## monoclinic ordered PtS0.5Se0.75Te0.75 in #6
vdW-DF3-opt2 results
density of states within about 0.4 eV of the Fermi level: 0.305 states/eV per atom

## orthorhombic plutonium triiodide in #63
rVV10 results
volume: 37.7 Å³/atom

## orthorhombic AgPtMn2 in #22
r2SCAN results
lattice constant a: 5.496 Å
lattice constant b: 5.493 Å
lattice constant c: 8.329 Å
density: 10.90 g/cm³
mean distance to the nearest neighbour: 2.746 Å
mean distance from Ag to its 12 nearest neighbours: 2.814 Å

## Pt2GeSn in Pmmn, (100) surface, 7.9 Å film
PBEsol results
remark: doubtful
density of states within about 0.2 eV of the Fermi level: 0.480 states/eV per atom